Calculated properties

* BaSrTe2 in P4/mmm: DFT-HSE06 theoretical smallest direct gap 2.403 eV
* Cs2SnCd2Te4 in C2/m: DFT-PBEsol transverse speed of sound in a polycrystal 1.478 km/s, elastic Debye temperature 147.0 K
* Sc2IrCo in Fm-3m: HISS net magnetic moment 0.05 μB/atom
* GeSn2 in P3m1, uniaxial strain ε = +3% along [0001]: MS-PBEl theoretical band gap 0.00 eV
* Heusler Co2MnSb in Fm-3m, under 6 GPa pressure: SCAN+rVV10 density of states within about 0.2 eV of the Fermi level 0.188 states/eV per atom, mean Fermi velocity 8.453 10⁵ m/s, spin polarisation near the Fermi level 99.98 %, largest spin moment on one atom 3.584 μB
* Fe2Pt3Ni in C2/m: SOGGA11 volume 13.9 Å³/atom
* FeNi3S4 in P-43m: optB88-vdW+SOC net magnetic moment 0.07 μB/atom
* CsRbNa2Se2 in P4mm: DFT-PBEsol formation energy -1.10 eV/atom
* CdZn4S4Se in R3m: Stillinger-Weber (force field) (remark: without LO-TO splitting) highest zone-center phonon frequency 459 cm-1
* PbMoF6 in R-3: DFT-HSE06 formation energy -2.57 eV/atom
* Sr2MgZn in P4mm: PET-OMAD-S (machine-learned potential) (remark: without LO-TO splitting) highest zone-center phonon frequency 192 cm-1
* Al4PAs2Sb in I-42m, uniaxial strain ε = +2% along [100]: GFN1-xTB (tight binding) (remark: without LO-TO splitting) highest zone-center phonon frequency 411 cm-1
* HfSi in F-43m: DFT (LDA) (remark: doubtful: it includes the strain energy of another functional's geometry) energy relative to the Cmcm structure 1540 meV/atom
* TiNbC2 in P-6m2: rMS-RPBEl formation energy -0.56 eV/atom
* CsNdSe2 in R-3m: SevenNet-l3i5 (machine-learned potential) lowest optical phonon at the zone centre (negative if imaginary) 46.87 cm⁻¹
* Ni3Sb in I4/mmm: vdW-DF-cx density of states within about 0.2 eV of the Fermi level 0.762 states/eV per atom, mean Fermi velocity 3.895 10⁵ m/s